DFT results

Compound & Symmetry & System & Functional & Remark & Result \\
\hline
TiV$_2$MoO$_6$ & R3 & -2.4% equibiaxial strain in (11$\bar{2}$0) & DFT-r2SCAN & doubtful & c-axis length 13.96 Å; density 5.529 g/cm3; strain along the (11$\bar{2}$0) plane normal 3.421 % \\
MgScGe$_2$ & P4/mmm & - & AM05 & doubtful & ⟨v$_F$⟩ 6.842 10⁵ m/s \\
YScIn$_2$N$_4$ & P4mm & +2% equibiaxial strain in (001) & DFT-HSE06 & - & a 3.392 Å; c-axis length 9.084 Å; density 6.664 g/cm3; nearest-neighbor distance averaged over all atoms 2.224 Å; shortest bond length from Y to its first coordination sphere 2.309 Å; longest center-to-vertex distance in the Y coordination polyhedron 2.400 Å \\
In2S2Te & I41md & - & DFT-HSE06 & - & formation energy -0.59 eV atom⁻¹ \\
Cd3ZnSe4 & Amm2 & - & vdW-DF2 & - & atomic volume 30.6 Å^3/atom \\
In$_2$AlAsSb$_2$ & I$\bar{4}$m2 & +4.5% equibiaxial strain in (001) & PET-OMat-S (machine-learned potential) & - & E$_{strain}$ 23.88 meV/atom; half-trace of the in-plane stress tensor (compression negative) 2.534 GPa \\
Rb$_2$TaNbS$_6$ & Imm2 & - & DFT-r2SCAN & - & m$_e$* 0.80 m_0 \\
P$_2$Te$_2$S & R$\bar{3}$m & - & vdW-DF2 & - & atomic volume 27.3 Å^3/atom \\
Ga$_2$Al$_3$P$_2$Sb$_3$ & R3m & at 3 gigapascals & DD-RSH-CAM & - & theoretical energy band gap 1.02 eV \\
InGaBSb$_3$ & Cc & - & DFT-HSE06 & - & m$_e$* 0.25 m_0 \\
Al5As4Sb & I-4m2 & +1% uniaxial strain along [001] & MS1 & - & atomic volume 24.6 Å^3/atom \\
HgZn4Te5 & I-4 & - & PET-OMAD-S (machine-learned potential) & - & atomic volume 29.2 Å^3/atom \\
Ca$_3$BPO$_3$ & P6$_3$/mmc & - & PBEsol+D3(BJ) & - & theoretical minimum direct band gap 2.554 eV \\
SrCaO$_4$ & P2/c & - & BLYP+D3(BJ) & - & bulk elastic modulus 83 GPa \\
HfRuRh$_2$B & P4/mmm & - & MACE-MPA-0 (machine-learned potential) & - & softest optical mode frequency at q = 0 (negative if unstable) 111.9 1/cm \\
RhCu$_2$Zn$_4$ & I4/mmm & - & DFT-r2SCAN & - & room-temperature resistivity 19.5 uOhm cm \\
Cd$_2$Zn$_2$S$_3$Te & P3m1 & - & DFT-HSE06 & - & theoretical energy band gap 0.40 eV \\
RuPd$_3$ & Pm$\bar{3}$m & - & DFT-r2SCAN & - & room-temperature resistivity 8.2 uOhm cm \\
CaRu$_2$BGe$_2$ & P4/mmm & - & DFT-PBEsol & - & c$_{33}$ 246.9 GPa; c$_{44}$ 53.03 GPa; direction-averaged Drude plasma frequency 3.767 eV; ab-plane unscreened plasma frequency 3.644 eV; unscreened plasma frequency along c 4.002 eV; direction-averaged resistivity scaling figure of merit (ρ$_{0λ}$) 17.52 10⁻¹⁶ Ω m² \\
TaGeSb & P4/nmm & - & PET-OMat-S (machine-learned potential) & - & c$_{44}$ 78.18 GPa; ν$_H$ 0.261; longitudinal wave velocity of the polycrystalline aggregate 4.568 km/s; polycrystalline transverse sound velocity 2.596 km/s; Θ$_D$ (elastic) 319.3 K \\
Ba4SeSH4 & Cmmm & - & optB88-vdW & - & m$_e$* 0.47 m_0 \\
La3Y3Zn3Al2Ga & Imm2 & - & r2SCAN+rVV10 & - & density of states within about 0.4 eV of the Fermi energy 0.680 states/eV per atom \\
Pt$_3$Zn & I4/mmm & - & PET-OMAD-S (machine-learned potential) & without LO-TO splitting & highest Γ-point phonon frequency 191 1/cm \\
MgCdZn$_3$S$_5$ & R3m & - & BLYP & - & formation energy -1.02 eV atom⁻¹ \\